Calculated properties

At the hybrid DFT (HSE06) level, the (0 0 1) facet of Ag5 Au6 Ge1 in Immm, no. 71 (film thickness 6.1 Å) (remark: doubtful: it includes the strain energy of another functional's geometry) shows a γ_surf of 0.9 J/m2.
At the r²SCAN+rVV10 level, the (010) surface of PbCdOCl2 in P21/c (6.0 Å film) shows a γ_surf of 0.3 J/m2.